Simulation summary

With r²SCAN, we obtain for Vac_{Ir}-mediated Cr_{Ir} diffusion in fcc Ir a 3D migration energy barrier Em of 2.49 eV, a highest transition state energy for dopant hopping of 1.58 eV, an activation energy of diffusion of 4.25 eV, a formation energy ΔEf per vacancy of 1.58 eV and a solute–vacancy pair binding energy (negative = repulsive) of -0.18 eV.
Calculations on Hfᵢ diffusion in diamond-cubic Si (net charge 0, unpaired electrons: 2) with HSE06 (remark: If the spin changes on the way, to 0 unpaired electrons, the barrier in HSE06 could be as low as 2.17 eV) yield an energy barrier for migration in three dimensions of 2.31 eV.
With r²SCAN on a learned potential's paths, we obtain for La vacancy hopping in orthorhombic ScLaO₃ (ion charge: 3, path: the easiest) a migration energy ΔEm of 3.32 eV.
With HSE06, we obtain for Vac_{Ge}-mediated Y_{Ge} diffusion in rutile GeO₂ (net charge -5) (remark: The guest and the vacancy have formal charges of one sign, so they may repel, and be kept together only by the definition; this method missed its lab check) a barrier height for (1 1 0) in-plane migration of 2.64 eV.
Calculations on Mgᵢ diffusion in chalcopyrite MgSiP₂ (#122) (ion charge: 2, path: the easiest) with HSE06 on a learned potential's paths yield a migration energy ΔEm of 0.25 eV.
With r²SCAN on a learned potential's paths, we obtain for Cuᵢ diffusion in Cu₃Ni (#221) (path: the easiest) a migration energy ΔEm of 0.19 eV.
Calculations on S vacancy hopping in ottemannite Sn₂S₃ (ion charge: -2, path: the easiest) with r²SCAN+rVV10 on a learned potential's paths yield a migration energy ΔEm of 0.81 eV.
As measured, Ag (phase not stated) has an activation energy of diffusion of 196 kJ/mol (for Mn, 883 to 1212 K, radiotracer). With r²SCAN, we obtain for Mn migration by the vacancy mechanism in Ag (Fm-3m) (fcc, on Ag's site, paired with a vacancy of Ag) a 3D migration energy barrier Em of 0.63 eV, a highest transition state energy for dopant hopping of 0.59 eV, an activation energy of diffusion of 1.47 eV, a formation energy ΔEf per vacancy of 0.86 eV and a solute–vacancy pair binding energy (negative = repulsive) of 0.02 eV.